Calculated properties

SnBiSbTe₄ (space group R3m) was studied in SCAN (remark: doubtful: the gap is so narrow that the bands may be inverted), where its electron effective mass equals 0.13 m₀. Within SevenNet-0 (machine-learned potential), TiMoN₂ (space group P-3m1) is found to have an average volume per atom of 10.0 Å3/atom.